Simulation summary

## reaction Rh(EtCp)(cod)* → Rh(cod)* + (EtCp)* on Rh(211) precovered with 7.9 O per nm², 1.78 nm² cell, cod: 1,5-cyclooctadiene
rev-vdW-DF2 results
length of the breaking Rh-C bond in the transition state: 2.25 Å
magnitude of the imaginary vibrational wavenumber at the saddle point, slab kept rigid: 56 cm^-1
net QTAIM charge on the adsorbate in the transition state: 0.65 e
ΔZPE‡ (forward): -0.07 eV